First-principles data

Si2N2O (space group Cmc21), Ni migration by the interstitial mechanism, path: the lowest for long-range travel along one line, charge 0
functional: r2SCAN meta-GGA
remark: a rival form or path lies close; not checked against measurements
migration volume (positive if pressure raises the barrier): 4.0 Å³
slope of the migration barrier with tensile biaxial strain in the (001) plane: -42 meV/%
slope of the migration barrier with tensile strain under uniaxial stress along [100]: -2 meV/%

argutite (GeO$_2$), chromium hopping between interstitial positions, path: the lowest for long-range travel along one line, charge +3
functional: HSE06 hybrid DFT
remark: a rival form or path lies close; not checked against measurements
migration volume (positive if pressure raises the barrier): 0.3 Å³